PBE run on B2 CoFe (Pm-3m), (110) surface, 4.0 Å film (remark: doubtful) finished: DOS at the Fermi level = 0.742 states/eV per atom
r²SCAN run on orthorhombic MgSe2O5 (Pbcn), neutral Mg_{i} defect, 32-atom cell finished: greatest distance moved by any host atom = 1.299 Å